Simulation summary

Zn substitution for Ti at the (131) TB of C54 TiSi2, substituting on the most open Ti site, one solute atom per 0.73 nm², with a the shortest axis and c the longest
functional: r2SCAN meta-GGA
remark: not checked against measurements
segregation energy relative to a substitutional site in bulk TiSi2 (negative = favorable segregation): -0.67 eV